DFT results

r²SCAN+rVV10 on r²SCAN geometries predicts that one impact of a neutral 5 eV Ar atom on graphite(0001) surface (incidence angle 45° from the surface normal, impact parameters 1.26 and 0.43 Å to two top-layer C atoms, slab at 0 K, at peak force on the projectile) (remark: not checked against measurements; one trajectory, not a mean) has a PE vs. resting slab + distant projectile of 1.58 eV.